First-principles data

Calculations on rhombohedral Ta2Mn3Si (space group #166) with OFR2 yield a heat of formation of -0.45 eV/atom.
With DFT-HSE06, we obtain for hexagonal Mo3N (space group #182) (using the Ti3N cell parameters) (remark: without LO-TO splitting) a highest phonon wavenumber at q = 0 (without LO–TO splitting) of 570 1/cm.
With DFT-HSE06, we obtain for monoclinic bismuth orthoniobate (BiNbO4) (space group #5) (using the BiVO4 cell parameters) a strong-absorption edge at α = 10 × 10⁴ cm⁻¹ of 5.642 eV, a 589 nm reflectivity of 11.61 %, a refractive index at a wavelength of 589 nm of 2.034, an imaginary refractive index (589 nm) of 0.000, a refractive index at a wavelength of 193 nm of 2.703 and an imaginary refractive index (193 nm) of 0.986.
With HISS+SOC, we obtain for tetragonal SrCaS6 (space group #81) a calculated E_gap of 3.12 eV.
Calculations on Heusler Co2MnGa (space group Fm-3m) with DFT-PBEsol yield a net magnetic moment μ of 1.02 μB/atom. When it is measured, the saturation moment per atom is 1.02 μB.
Calculations on MnFe2Ge3 (space group Cmmm) with DFT-r2SCAN yield a heat of formation of -0.04 eV/atom.
With WC, we obtain for cubic Mn3Pt (space group #221) (+3% (110) biaxial strain, out-of-plane dimension fixed) a net magnetic moment μ of 0.54 μB/atom.
With DFT-r2SCAN, we obtain for cubic AgSnSb (space group #216) (remark: doubtful: differences from other cells or methods may come from unequal k-meshes, smearings or other settings; without LO-TO splitting) a highest phonon wavenumber at q = 0 (without LO–TO splitting) of 105 1/cm.